DFT results

compound & space group & method & E_f [eV/atom] \\
\hline
Na2EuO3 & Cmmm & DFT-r2SCAN & -2.1 \\